With r2SCAN+rVV10, we obtain for Bi_3 on fully CH₃-terminated Si(111) (one CH₃ on each top Si atom) (lowest-energy 3D or upright configuration) a min. d(Bi–Bi), intracluster of 2.86 Å, a shortest adsorbate–H(surface) distance of 3.27 Å, an overall charge state of the cluster from Bader charge analysis of 0.04 e, a m_s of the cluster (Hirshfeld, net) of 1.0 μ_B and a cluster–substrate binding energy excluding the relaxation of the detached cluster (positive = bound) of 0.33 eV.